Calculated properties

hydroxylated m-ZrO2(-111) at a bridging OH coverage of 4.5 nm⁻², surface Zr atom (bonded to 6 O, and to N of the adsorbate; 1.1 Å below the adsorbate-free surface's top heavy atom) beside intact adsorbed Hf(NMe2)4, 0.75 nm⁻² coverage by r2SCAN+rVV10 (remark: a bond of the surface opens) => d_min(Zr–O) 2.11 Å, longest Zr–O bond length 2.29 Å, substrate–adsorbate bond distance d(Zr–N) 2.43 Å